Simulation summary

Mg3AsP (Cmme, #67) by DFT-PBE (remark: doubtful: it includes the strain energy of another functional's geometry) => ΔE_mix vs. Pn-3m Mg3P2 and Pn-3m Mg3As2 1.438 meV atom⁻¹